Computed values

crystal, symmetry, functional, result
GaV2Te4, C2/m, r²SCAN+rVV10, band center ε_5s − EF of occupied Te states -11.31 eV; number of electrons in occupied 5p states per Te atom 4.4; band center ε_5p − EF of occupied Te states -2.90 eV
SnAlAu₂, "P2₁/m, monoclinic", r2SCAN meta-GGA, color coordinate L* 89; a* coordinate in CIELAB color space 0.00; b* 1; C* 1
IrRuLaP₂, "P4/nmm, tetragonal", r2SCAN meta-GGA, unscreened Drude plasma frequency ħω_p 3.67 eV; minimum unscreened plasma energy over polarizations 2.21 eV; lowest-energy plasmon 18.51 eV; opaque-surface solar absorptance α_sol 51 %; T_lum (film thickness 10 nm) 31 %; hyperbolic spectral bandwidth Δ(ħω) 0.00 eV
Ga₆Mn₂Hf₃, "Pmmn, orthorhombic", r2SCAN meta-GGA, nearest-neighbour Mn–Ga distance 2.54 Å; distance between nearest gallium atoms 2.58 Å; nearest-neighbour Hf–Ga distance 2.73 Å